Compound; Space group; System; Method; Result
KMgBi; P4/nmm; -; r2SCAN+rVV10; "density 4.57 g/cm³; energy above competing phases -153 meV/atom; cohesive energy 2.38 eV/atom"
NaMn3Si3; P63/m; -; r2SCAN; calculated band gap 0.00 eV
Bi24V2O41; P222; -; r2SCAN; "density 8.81 g/cm³; energy above competing phases -9 meV/atom; cohesive energy 4.14 eV/atom"
Ba5V3O12Cl apatite; -; Va_O⁰, O-rich; r2SCAN+U; formation energy 5.29 eV
(110)-oriented PdAgAu surface; Imm2; -; r2SCAN; work function 4.95 eV
BaAg2SiSe3S; Cm; -; r2SCAN; formation energy -0.96 eV per atom
Hf3OTe2; Immm; no spin; r2SCAN+rVV10; calculated band gap 0.00 eV
Cd2SnGeAs4; I-4; -; r2SCAN+rVV10; bulk modulus 61 GPa